Calculated properties

Compound	Symmetry	System	Theory	Remark	Result
monoclinic TaSn3SSe7	Pm	two-dimensional structure, 2 ML	HSE06+D3(BJ)	-	vacuum work function 5.32 eV
hexagonal Nb2BAs	P63/mmc	Sb replacing As (Sb_As), 1 in every 8 substituted	mBEEF	-	DOS near EF (about ±0.4 eV) 0.293 states/eV per atom
Pt3NiO8	-	two-dimensional structure	HISS	-	ionization potential (IP) 9.43 eV
tetragonal TaP	I41md	(100) facet, t_film = 6.6 Å	PET-OMAD-S (machine-learned potential)	-	γ_surf 2.91 J/m2
orthorhombic Ca2TiPd3Sb4	C222	Sn replacing Sb (Sn_Sb) (site 1 of 3), 1 in every 12 substituted	GGA-PBEsol	-	energy of substitution -0.22 eV
orthorhombic SrPtAuAl5	Imm2	(100) facet, t_film = 8.2 Å	vdW-DF2	-	vacuum work function 3.83 eV
triclinic La3Pt3Ge	P-1	-	mBEEF	-	DOS near EF (about ±0.4 eV) 0.717 states/eV per atom
tetragonal InAlSb2	P-4m2	-	r²SCAN	-	cell parameter a 4.498 Å; c lattice constant 12.73 Å
trigonal Sc3Rh2PdGa3	P31m	neutral Sc-on-Ga antisite (Sc_Ga), supercell size: 27 atoms, reference: pure elements	HSE	doubtful: it includes the strain energy of another functional's geometry	defect formation enthalpy ΔHf 0.36 eV
monoclinic Hf2NiGe2	C2/m	(010) facet, t_film = 7.8 Å	LDA	-	DOS near EF (about ±0.2 eV) 0.783 states/eV per atom
tetragonal Na3GaI4	I4/mmm	-	GGA-PBEsol	-	incompressibility 18 GPa
orthorhombic Ti6Co2NiPd3	Cmmm	-	GGA-PBEsol	-	incompressibility 179 GPa